Calculations on the (10$\bar{1}$1) Ge$_5$Si surface (P$\bar{6}$2m) (8.8 Å film, hydrogen-capped) with HSE06 yield a calculated bandgap of 1.99 eV.
Calculations on Hf$_4$Mn$_3$Ir (Pmmm) with HISS yield a calculated bandgap of 0.00 eV.
Calculations on Ba$_3$Hf$_3$As$_5$P (Cm) with HISS yield a calculated bandgap of 0.00 eV.
Calculations on the (110) Y$_4$Ag$_3$Zn surface (P4/mmm) (10.1 Å film) with HISS yield a calculated bandgap of 0.00 eV.
With HISS, we obtain for a two-dimensional structure of MgGa$_2$Te$_4$ (R$\bar{3}$m) (2 layers) a calculated bandgap of 1.09 eV.
Calculations on the (110) Hf$_3$Zr$_2$C$_2$N$_3$ surface (I4mm) (6.8 Å film) with HSE06 yield a calculated bandgap of 0.00 eV.
With HSE03, we obtain for the (0001) NbNi$_3$ surface (P6$_3$/mmc) (8.5 Å film) a calculated bandgap of 0.00 eV.
Calculations on WRuCu$_2$ (P4/mmm) with LDA yield a calculated bandgap of 0.00 eV.